Computed values

LuAcTe3 [Cmcm]
functional: DFT-r2SCAN
enthalpy of formation: -1.76 eV/atom